Simulation summary

Within optPBE-vdW, a neutral F self-interstitial (F_i) in triclinic Ag2 Ba1 F8 Zn1 (P-1) (36-atom supercell) is found to have a density of states within about 0.4 eV of the Fermi energy of 0.384 states/eV per atom.
Li substituting for Pd (next to 3 In and 9 Pd) in Pd2CuIn (P3m1) (25% Li) was studied in SOGGA, where its density of states within about 0.4 eV of the Fermi energy equals 0.498 states/eV per atom.